Simulation summary

Crystal & Space group & Case & Theory & Remark & Result \\
\hline
rhombohedral Cs$_6$CdTl$_6$Pb$_6$ & No. 148 & (11$\bar{2}$0)-oriented surface & DFT (r2SCAN) & may be polar & surface formation energy 0.2 J/m2 \\
LaAsO4 & I41/amd & temperature: 300 & Boltzmann equation in r2SCAN & - & r2SCAN BTE lattice thermal conductivity at room temperature, averaged over x, y and z 9.21 W/m·K; r2SCAN BTE phonon thermal conductivity κ$_{ph}$ in the direction of poorest heat conduction at room temperature 7.95 W/m·K; ratio of κ$_L$ in the most conductive direction to that in the least conductive at room temperature (Boltzmann transport, r²SCAN) 1.47; mean fractional phonon linewidth at room temperature from r²SCAN Boltzmann transport calculations 1.34 %; coherence fraction κ$_C$/(κ$_P$ + κ$_C$) at room temperature from r2SCAN BTE calculations 3.33 % \\
orthorhombic TaWB & No. 46 & - & DFT (PBEsol) & - & total magnetic moment per atom 0.0 μB/atom \\
trigonal HgGe$_4$Te$_5$ & No. 156 & (02$\bar{2}$7)-oriented surface & r2SCAN+rVV10 & - & surface formation energy 0.4 J/m2 \\